DFT results

Within MS1, rhombohedral PbHg3ZnS5 (space group R3m, No. 160) is found to have a ΔEf of -0.25 eV per atom.
In experiments on unstrained GaN (2H, P63mc), the band gap is 3.4 eV. Within mBJ, wurtzite GaN (space group P63mc) (+2.25% shear strain between [11-20] and [1-100]) is found to have a calculated Eg of 3.06 eV.